Simulation summary

formula  symmetry  system  theory  remark  heat of formation [eV per atom]
S<sub>2</sub>Se<sub>2</sub>SnV  P2/m  ultrathin sheet, 1L  rev-vdW-DF2  -  -0.5
Ag<sub>2</sub>SiTe<sub>3</sub>  Cmc2<sub>1</sub>  -  DFT (PBEsol)  -  0.0
BaIrO<sub>3</sub>  C2/c  -  SevenNet-l3i5 (machine-learned potential)  -  -1.6
NaAgTa2N4  I-4  -  vdW-DF3-opt1  -  -0.8
Ta2Co3Sn  P63/mmc  -  HSE06 hybrid DFT  doubtful: it includes the strain energy of another functional's geometry  0.3
Ba<sub>2</sub>Fe<sub>2</sub>O<sub>9</sub>PbSr  P-3m1  -  BLYP  doubtful: it includes the strain energy of another functional's geometry  -1.9
Cu<sub>2</sub>Se<sub>2</sub>SiTe<sub>2</sub>Zn  C2  -  DFT (PBEsol)  -  -0.2
ScAuAgGa  F-43m  -  TM  doubtful: it includes the strain energy of another functional's geometry  -0.5
CuLa<sub>2</sub>NiPd  P2<sub>1</sub>/m  -  SOGGA  doubtful: it includes the strain energy of another functional's geometry  -0.4
As<sub>3</sub>Ga<sub>4</sub>InP<sub>2</sub>  I-4m2  -  HSE06 hybrid DFT  -  -0.4
AlCoY<sub>2</sub>  P4/mmm  -  DFT (PBEsol)  -  -0.3
HfPt<sub>2</sub>S<sub>3</sub>Se<sub>3</sub>  Cm  ultrathin sheet, 1L  r²SCAN+D3(BJ)  -  -0.7
TiSiNbGe3  C2  -  DFT (PBEsol)  -  -0.5
Se<sub>6</sub>TaZr<sub>2</sub>  C2/m  ultrathin sheet, 1L  r²SCAN+D3(BJ)  -  -1.2
Br<sub>3</sub>Ca<sub>4</sub>ClF<sub>2</sub>H<sub>2</sub>  Fmm2  -  r²SCAN+D3(BJ)  -  -2.6
CdPb<sub>2</sub>S<sub>2</sub>Se  I4/mmm  -  r2SCAN meta-GGA  -  -0.7
W2CoNi  C2/m  -  DFT-LDA  doubtful: it includes the strain energy of another functional's geometry  0.3
BeZn4Te5  I-4  -  HSE06 hybrid DFT  -  -0.6
SiGe3S4Se4  P1  -  DFT-LDA  doubtful: it includes the strain energy of another functional's geometry  -0.3
Hf3Zr3Al2C2  Cm  -  PET-OMat-S (machine-learned potential)  -  -0.6
RuSn<sub>2</sub>  I4/mcm  -  LDA+SOC  -  -0.2
GaPtTi  P6<sub>3</sub>/mmc  -  r²SCAN+rVV10  doubtful: it includes the strain energy of another functional's geometry  -0.9
IrSbTe  Pca21  -  r2SCAN meta-GGA  doubtful: two programs disagree under PBEsol  -0.5
AgCuLi<sub>2</sub>O<sub>4</sub>Sr<sub>2</sub>  C2  -  r2SCAN meta-GGA  -  -1.8